PBEsol predicts that tetragonal Ti$_{10}$Mn$_{8}$FeRu (I4/mmm) has an energy of mixing from Ti5Mn4Fe and Ti5Mn4Ru in the P4/mmm structure of 1.606 meV/atom, a Poisson's ratio (Hill average) of 0.306, a longitudinal speed of sound in a polycrystal of 6.080 km/s, a transverse speed of sound in a polycrystal of 3.214 km/s and an elastic Debye temperature of 456.2 K.